InGaZnO₄ in the amorphous state, O atom (bonded to 3 In, 1 Ga and 1 Zn; 3.86 Å from the defect) at an O vacancy (charge 0; the missing O was bonded to 1 In, 1 Ga and 2 Zn; nearest metals Zn at 1.5 Å, Ga at 2.0 Å, Zn at 2.3 Å, In at 2.9 Å and Ga at 3.3 Å)
functional: r²SCAN
remark: not checked against measurements; a learned potential made the glass; with the core hole its sign may differ
initial-state O 1s binding-energy shift (relative to its element's mean in the defect-free film): -0.08 eV
initial-state O 1s binding-energy shift (relative to the same atom without the defect): -0.17 eV